Computed values

DFT (PBEsol) run on Mg3Zn2Sn (1 1 0) (#123), film 11.7 angstroms in thickness finished: surface energy = 0.70 J/m²
DFT (r2SCAN) run on La8PtAu2 (1 1 0) (#12), film 5.0 angstroms in thickness finished: surface energy = 0.74 J/m²